Computed values

According to r2SCAN, a Ga atom (bonded to 4 O; 3.67 Å from the defect) at interstitial H (charge +1; as a hydroxyl; nearest metals Zn at 2.3 Å, Ga at 2.5 Å, In at 2.6 Å, Zn at 2.8 Å and In at 2.9 Å) in amorphous InGaZnO4 of low density (5.53 g/cm³) (remark: such values missed their lab check; a learned potential made the glass) has a ⁷¹Ga quadrupolar coupling constant C_Q of -19.4 MHz and an EFG asymmetry parameter η of 0.62.